DFT results

Crystal & Space group & Method & Bulk modulus [GPa] \\
\hline
K$_3$La$_2$YTe$_6$ & No. 12 & PBEsol & 28 \\